At the r2SCAN+rVV10 level, the reaction Sn-O-H* + LaCp3 → Sn-O-La(C5H5)2* + CpH (next cycle's ligand exchange; following O-H* + SnCl4 → O-SnCl3* + HCl and then O-SnCl3* + H2O → O-SnCl2(OH)* + HCl and then O-SnCl2(OH)* + H2O → O-SnCl(OH)2* + HCl and then O-SnCl(OH)2* + H2O → O-Sn(OH)3* + HCl; the grafted Sn is bonded to one O and one OH of the surface) on α-cristobalite SiO2(101) with a single-silanol surface concentration of 4.9 × 10¹⁴ cm⁻² (A_cell = 1.63 nm²) (remark: this method missed its lab check on barriers; the starting surface has a lower form) shows an energy barrier relative to the adsorbed reactants of 0.84 eV, a transition-state energy relative to the separated reactants of -0.78 eV and an Ea,rev (from adsorbed products) of 0.47 eV.